Simulation summary

| formula | symmetry | theory | mean electron effective mass [m_e] |
|---|---|---|---|
| AlLiO₁₂P₄ | Pbcn | DFT (r2SCAN) | 0.56 |
| N₃Pr₃Se₂Si | R3̄ | DFT (r2SCAN) | 2.60 |
| C4H26B14N4O26 | P-1 | r2SCAN+rVV10 | 0.97 |
| AgAl₂LiTe₄ | I4̄ | r2SCAN+rVV10 | 0.30 |
| ClH₂O₆RbSe₂Zn | P2/c | DFT (r2SCAN) | 1.50 |
| F₉Hg₂NiRb₃ | P3̄m1 | r2SCAN+U | 0.46 |
| FeO₁₂Pu₃Tl₂ | C2/m | DFT (r2SCAN) | 5.70 |
| Bi₂NiO₆Tl | R3 | r2SCAN+U | 2.00 |
| TaSbO4 | Pc | DFT (r2SCAN) | 1.30 |
| Ag₂Rb₂SSe | Amm2 | r2SCAN+rVV10 | 0.52 |
| CsHO₃Se | P1̄ | DFT (r2SCAN) | 1.80 |
| Cl₅PPu₄ | C2/m | r2SCAN+rVV10 | 8.00 |
| CaMnO₈P₂ | C2/m | r2SCAN+U | 17.00 |
| NPaPbS₂ | P4/nmm | r2SCAN+rVV10 | 1.60 |
| LiYOSe | P4/nmm | DFT (r2SCAN) | 1.10 |
| Ba₃O₇V₂ | I4/mmm | r2SCAN+U | 4.10 |
| Ce₂KNbO₆ | C2/m | r2SCAN+U | 4.60 |
| CsLaCdS3 | Cmcm | r2SCAN+rVV10 | 0.38 |
| HfCl2 | P21/m | r2SCAN+rVV10 | 0.63 |
| K₂C₃O₃N₃H | Cmcm | DFT (r2SCAN) | 2.80 |
| K3PmEr2Te6 | C2/m | r2SCAN+rVV10 | 0.48 |
| HNaO₈P₂Zn₂ | P1̄ | DFT (r2SCAN) | 0.52 |
| Hg₂O₃Te | Pma2 | r2SCAN+rVV10 | 0.64 |
| Mn₃O₁₀Si₃ | C2/c | r2SCAN+U | 10.00 |